We ran r2SCAN on Hf4N3 (I4/mmm) and found that its ħω_p (intraband, unscreened) is 4.51 eV, its unscreened plasma energy (minimum over polarisation directions) is 4.34 eV, its −Re(ε)/Im(ε) at a wavelength of 633 nm is 0.45, its fraction of incident sunlight absorbed by an opaque specimen is 40 %, its light transmittance τv of a 10 nm layer is 35 % and its mean interband ε″ (800–2500 nm) is 35.
When OsYB4 (Pbam, no. 55) is calculated with r2SCAN, the ħω_p (intraband, unscreened) is 2.94 eV, the unscreened plasma energy (minimum over polarisation directions) is 2.64 eV, the lowest plasmon energy is 21.30 eV, the fraction of incident sunlight absorbed by an opaque specimen is 56 %, the light transmittance τv of a 10 nm layer is 34 % and the width of the hyperbolic region is 0.00 eV.
When Sr2Ru2CP2 (C2/m) is calculated with r2SCAN, the ħω_p (intraband, unscreened) is 3.29 eV, the unscreened plasma energy (minimum over polarisation directions) is 1.91 eV, the lowest plasmon energy is 15.62 eV, the fraction of incident sunlight absorbed by an opaque specimen is 55 %, the light transmittance τv of a 10 nm layer is 35 % and the width of the hyperbolic region is 0.00 eV.
We ran r2SCAN on Al7Au2Zr3 (R-3m, no. 166) and found that its ħω_p (intraband, unscreened) is 3.24 eV, its unscreened plasma energy (minimum over polarisation directions) is 2.81 eV, its lowest plasmon energy is 16.13 eV, its fraction of incident sunlight absorbed by an opaque specimen is 41 %, its light transmittance τv of a 10 nm layer is 18 % and its width of the hyperbolic region is 0.00 eV.